First-principles data

According to WC, rhombohedral Nb4Pt (R-3m) has a density of states within about 0.4 eV of the Fermi level of 1.040 states/eV per atom.
According to MACE-MPA-0 (machine-learned potential), cubic Ti6MoFe (Pm-3) has a volume of 15.4 Å³ per atom.
At the WC level, trigonal Mg2ZnAs2 (P3m1) shows a volume of 20.0 Å³ per atom.
According to HSE, cubic Be4CoAl (F-43m) has a calculated band gap of 0.64 eV.
According to r²SCAN, monoclinic La2TaNbO8 (Cm) (1/1 superlattice) has a volume of 13.7 Å³ per atom.
According to r²SCAN, tetragonal WIr4 (I4/m) has a volume of 14.6 Å³ per atom.
At the r²SCAN level, rhombohedral BaSrFeRuO6 (R-3m) (2/2 superlattice) shows a magnetic moment of 0.80 μB per atom.
According to PET-OMat-S (machine-learned potential), monoclinic IrRhSi2 (P2_1/m) (1/1 superlattice) has a formation energy of -0.76 eV per atom.
At the r²SCAN level, tetragonal La4MgAgPb2 (P4/mmm) (3/3 superlattice) shows a calculated band gap of 0.00 eV.
According to HSE, fergusonite lutetium orthoniobate (C2/c) has a calculated band gap of 5.30 eV.
According to MACE-MPA-0 (machine-learned potential), Ga3AsSb2 (F222) has a volume of 22.4 Å³ per atom.
At the HSE level, orthorhombic Co3Ni3Pt2 (Pmmn) (2/2 superlattice) shows a calculated band gap of 0.00 eV.